Within AM05, TaWMo3 in I4mm is found to have a density of states within about 0.2 eV of the Fermi level of 0.380 states/eV per atom. Within GGA-PBEsol, NiFeHfSi₂ in I-4m2, #119 is found to have a density of states within about 0.2 eV of the Fermi level of 0.576 states/eV per atom, a shear modulus (Hill average) of 105.4 GPa, a Young's modulus (Hill average) of 268.7 GPa, an elastic constant C11 of 304.5 GPa, an elastic constant C12 of 140.4 GPa and an elastic constant C13 of 141.2 GPa. Within DFT-LDA, Al₃Rh₄Ti in P4/mmm, #123 is found to have a density of states within about 0.2 eV of the Fermi level of 0.516 states/eV per atom. Within OFR2, PtTi in Cmcm, #63 is found to have a density of states within about 0.2 eV of the Fermi level of 0.819 states/eV per atom and a mean Fermi velocity of 2.619 10⁵ m/s. ScZrGa in P4/nmm was studied in HISS, where its density of states within about 0.2 eV of the Fermi level equals 0.604 states/eV per atom. Within MVS, ZnAu₃W₂ in P4/mmm, #123 is found to have a density of states within about 0.2 eV of the Fermi level of 0.619 states/eV per atom. TlCuMg₄ in I422, #97 was studied in HSE, where its density of states within about 0.2 eV of the Fermi level equals 0.374 states/eV per atom. Within HISS, MoNi3 in Pmmn is found to have a density of states within about 0.2 eV of the Fermi level of 0.417 states/eV per atom. NiCuSrP₂ in I-4m2, #119 was studied in HSE, where its density of states within about 0.2 eV of the Fermi level equals 0.223 states/eV per atom, its shear modulus (Hill average) equals 73.51 GPa, its Young's modulus (Hill average) equals 179.0 GPa, its elastic constant C11 equals 189.4 GPa, its elastic constant C12 equals 61.90 GPa and its elastic constant C13 equals 62.55 GPa. WC-type NbN in P-6m2, #187 (at 2.5 GPa) was studied in MN12-SX, where its density of states within about 0.2 eV of the Fermi level equals 0.024 states/eV per atom. Within mBEEF, ZrPdNiGa in F-43m (on the lattice of ZrPdNiSn) is found to have a density of states within about 0.2 eV of the Fermi level of 0.727 states/eV per atom, a mean Fermi velocity of 3.864 10⁵ m/s and a largest spin moment on one atom of 0.000 μB. ordered W₀.₅Mo₀.₅Pt in Pmmm, #47 was studied in DFT-LDA, where its density of states within about 0.2 eV of the Fermi level equals 0.767 states/eV per atom and its mean Fermi velocity equals 3.847 10⁵ m/s. RuPd5 in P-62m (+3% uniaxial strain along [11-20], other dimensions held) was studied in GGA-PBEsol, where its density of states within about 0.2 eV of the Fermi level equals 1.955 states/eV per atom, its energy relative to the unstrained cell equals 12.29 meV/atom and its uniaxial stress, positive in tension equals 8.588 GPa. Within MS2, hexagonal close-packed Al (+1.6% uniaxial strain along [0001]) is found to have a density of states within about 0.2 eV of the Fermi level of 0.407 states/eV per atom, a mean Fermi velocity of 15.37 10⁵ m/s and a uniaxial stress, positive in tension of 0.830 GPa. MoPt3 in Pmmn was studied in AM05, where its density of states within about 0.2 eV of the Fermi level equals 0.722 states/eV per atom. Within AM05, SnGaAg₂Sr in I4mm, #107 (on the lattice of SrAg2GaGe) is found to have a density of states within about 0.2 eV of the Fermi level of 0.395 states/eV per atom. In₂MnCr₃ in P4mm, #99 was studied in r²SCAN (remark: doubtful), where its density of states within about 0.2 eV of the Fermi level equals 0.585 states/eV per atom, its spin polarisation near the Fermi level equals -10.44 % and its largest spin moment on one atom equals 3.852 μB. RhSc₅ in C2/m, #12 was studied in GGA-PBEsol, where its density of states within about 0.2 eV of the Fermi level equals 1.277 states/eV per atom, its shear modulus (Hill average) equals 36.99 GPa, its Young's modulus (Hill average) equals 93.99 GPa, its Poisson's ratio (Hill average) equals 0.271, its longitudinal speed of sound in a polycrystal equals 5.243 km/s and its transverse speed of sound in a polycrystal equals 2.941 km/s. Zr₃MgN in Pm-3m, #221 (on the lattice of MgTi3N) was studied in GGA-PBEsol, where its density of states within about 0.2 eV of the Fermi level equals 0.357 states/eV per atom, its Drude plasma energy (mean over directions) equals 4.516 eV and its resistivity times mean free path, ρλ (mean over directions) equals 13.74 10⁻¹⁶ Ω m². MgTiCuZn in F-43m (at 5 GPa) was studied in OFR2, where its density of states within about 0.2 eV of the Fermi level equals 0.495 states/eV per atom and its mean Fermi velocity equals 4.354 10⁵ m/s. Fe₄RuV in F-43m, #216 was studied in GGA-PBEsol (remark: doubtful), where its density of states within about 0.2 eV of the Fermi level equals 1.420 states/eV per atom, its spin polarisation near the Fermi level equals 14.40 %, its shear modulus (Hill average) equals 129.4 GPa, its Young's modulus (Hill average) equals 328.5 GPa, its elastic constant C11 equals 383.6 GPa and its elastic constant C12 equals 163.5 GPa. Within WC, Zr₃Zn in Pmmn, #59 is found to have a density of states within about 0.2 eV of the Fermi level of 1.010 states/eV per atom. Zn₂AuYGe in I4mm, #107 was studied in WC, where its density of states within about 0.2 eV of the Fermi level equals 0.307 states/eV per atom. Sc4S in R-3m (at 0.5 GPa) was studied in MS1, where its density of states within about 0.2 eV of the Fermi level equals 1.247 states/eV per atom. Within GGA-PBEsol, Nb₄Ta₂CN₂ in C2, #5 is found to have a density of states within about 0.2 eV of the Fermi level of 0.322 states/eV per atom, a shear modulus (Hill average) of 149.1 GPa, a Young's modulus (Hill average) of 380.0 GPa, a Poisson's ratio (Hill average) of 0.274, a longitudinal speed of sound in a polycrystal of 6.684 km/s and a transverse speed of sound in a polycrystal of 3.728 km/s. Within GGA-PBEsol, ScAgCd2 in Fm-3m (+0.8% biaxial strain in the (111) plane) is found to have a density of states within about 0.2 eV of the Fermi level of 0.440 states/eV per atom, a mean Fermi velocity of 5.679 10⁵ m/s, an energy relative to the unstrained cell of 1.400 meV/atom and a mean in-plane stress, positive in tension of 1.460 GPa. Zn₂PdBa in R-3m, #166 (+2.4% biaxial strain in the (0001) plane) was studied in GGA-PBEsol, where its density of states within about 0.2 eV of the Fermi level equals 0.571 states/eV per atom, its mean Fermi velocity equals 5.148 10⁵ m/s, its energy relative to the unstrained cell equals 12.04 meV/atom and its mean in-plane stress, positive in tension equals 3.368 GPa. ordered Sn₀.₅Si₀.₁₂₅Ge₀.₃₇₅ in Pmm2, #25 (+2.25% shear strain between [001] and [100]) was studied in DFT-LDA, where its density of states within about 0.2 eV of the Fermi level equals 0.125 states/eV per atom, its energy relative to the unstrained cell equals 1.465 meV/atom and its shear stress equals 0.775 GPa. Within HSE, La2Ir in P-3m1 is found to have a density of states within about 0.2 eV of the Fermi level of 0.605 states/eV per atom and a mean Fermi velocity of 5.213 10⁵ m/s. Within rMS-RPBEl, WV₂ in I4/mmm, #139 is found to have a density of states within about 0.2 eV of the Fermi level of 1.208 states/eV per atom and a mean Fermi velocity of 4.118 10⁵ m/s. Within HSE, In3BN2P2 in P-4m2 (-1.5% biaxial strain in the (001) plane) is found to have a density of states within about 0.2 eV of the Fermi level of 0.069 states/eV per atom, an energy relative to the unstrained cell of 4.270 meV/atom and a mean in-plane stress, positive in tension of -2.740 GPa. ZrTe4 in P4/mcc was studied in DFT-LDA, where its density of states within about 0.2 eV of the Fermi level equals 0.309 states/eV per atom.